DFT results

DFT-PBEsol gives a C substitutional on N (next to 3 Ta and 3 Ti) in Nb2TaTiN4 (space group #156) (6.25% C-doped, under +1.5% (0001) epitaxial strain) a lattice parameter a of 2.990 Å, a length of lattice vector c of 10.73 Å, a mean dopant-site bond length (CN = 6) of 2.155 Å and an atomic volume change ΔΩ/Ω_0 of -0.068 %.
DFT-PBE predicts that AlGa5N6 (space group #157) has a lattice parameter a of 5.546 Å, a length of lattice vector c of 5.210 Å, a mass density of 5.498 g cm⁻³, an average nearest-neighbour interatomic distance of 1.940 Å and a shortest interatomic contact of 1.905 Å.
DFT-r2SCAN gives a Hf substitutional on Zr in o-zirconium ruthenium phosphide (12.5% Hf-doped) a lattice parameter a of 6.440 Å, a cell parameter along the b axis of 3.876 Å, a length of lattice vector c of 7.314 Å, a mean dopant-site bond length (CN = 11) of 2.853 Å and an atomic volume change ΔΩ/Ω_0 of -0.272 %.
DFT-r2SCAN predicts that a P substitutional on C (site 2 of 3) in Mo6C5 (space group #12) (site fraction 1/15) has a lattice parameter a of 5.437 Å, a cell parameter along the b axis of 9.409 Å, a length of lattice vector c of 5.386 Å, a mean dopant-site bond length (CN = 6) of 2.387 Å and an atomic volume change ΔΩ/Ω_0 of 3.708 %.